Computed values

When hexagonal SrInSn (P63/mmc) is calculated with vdW-DF-C09, the formation energy is -0.62 eV per atom.
We ran r2SCAN+SOC on rhombohedral SnGeSi3 (R3m) (remark: doubtful: it includes the strain energy of another functional's geometry) and found that its formation energy is 0.12 eV per atom.
We ran PBE on tetragonal Pb2ZrSnO6 (P4/mmm) and found that its formation energy is -1.92 eV per atom.
When monoclinic NbTi5C2N2 (C2) is calculated with revTPSS (remark: doubtful: it includes the strain energy of another functional's geometry), the formation energy is -1.14 eV per atom.